Crystal  Symmetry  Case  Functional  Remark  Result
ordered In0.5Al0.5Sb  No. 25  -  PBE  -  mean atomic volume 26 Å³/atom
Mg3BeS3Se  No. 160  -  PBEsol  -  heat of formation -1.2 eV/atom
Mo2GaC MAX phase  P63/mmc  -  PBEsol  -  mean atomic volume 13 Å³/atom
CuPt-ordered GaP0.5As0.5  -  biaxial ε_∥ = +2%, (0001) plane  PBEsol  -  lowest zone-center optical phonon frequency (negative if imaginary) 67.73 cm-1
TiSi3Ge4  No. 215  -  PBEsol  -  Poisson's ratio (Voigt–Reuss–Hill average) 0.377; speed of sound (longitudinal, polycrystalline) 5.053 km/s; transverse wave speed c_T in a polycrystalline solid 2.248 km/s; Debye temperature Θ_D from the average sound velocity 267.8 K
HfSi4C3Ge2  I-4m2  -  PBE  -  heat of formation 0.2 eV/atom
L12 Pt3Fe  Pm-3m  -  SevenNet-l3i5 (machine-learned potential)  not the ground state  lowest zone-center optical phonon frequency (negative if imaginary) 118.2 cm-1
PtCoFe6  No. 123  uniaxial [110] strain of -2%  EAM (force field)  -  total energy per atom referenced to zero strain 1.868 meV/atom; uniaxial stress (tension positive) -2.542 GPa
PdCuAuAl  F-43m  at 5 GPa  r2SCAN  -  theoretical VBM–CBM gap 0.0 eV
InSc2N3  No. 164  applied [0001]–[1-100] shear of +3.6%  PBE  -  nearest-neighbor distance averaged over all atoms 2.245 angstrom; shortest center-to-vertex distance in the N coordination polyhedron 2.220 angstrom; longest N–X distance (X = first-shell neighbor) 2.365 angstrom
CuAsTe2  No. 166  -  PBEsol  -  lowest zone-center optical phonon frequency (negative if imaginary) -53.00 cm-1
TiSnEu2O6  No. 123  -  HSE06  -  magnetic moment 1.4 μB/atom
Nb2WVO8  C2/m  -  HSE06  not the ground state  magnetic moment 0.3 μB/atom
CaHfCd2Sn4  P4/mmm  -  rev-vdW-DF2  doubtful  density of states within about 0.2 eV of the Fermi energy 0.502 states/eV per atom
In3ScO6  No. 146  -  PBEsol  doubtful  hole effective mass (harmonic mean over directions) 1.931 mₑ
Te3O4  No. 47  -  PBE+D3(BJ)  doubtful: the gap is so narrow that the bands may be inverted  conduction-band effective mass 0.84 mₑ